DFT results

compound & symmetry & system & theory & distance from the F atom to its nearest neighbour, Ru (charge +1) [Å] & displacement of the F atom from the lattice site (charge +1) [Å] & distance from the F atom to its nearest neighbour, Ru (charge 0) [Å] & displacement of the F atom from the lattice site (charge 0) [Å] & distance from the F atom to its nearest neighbour, Ru (charge -1) [Å] & displacement of the F atom from the lattice site (charge -1) [Å] \\
\hline
FeSi-type RuSi & P213 & F on Si's site & DD-RSH-CAM & 2.17 & 0.27 & 2.09 & 0.35 & 2.09 & 0.44 \\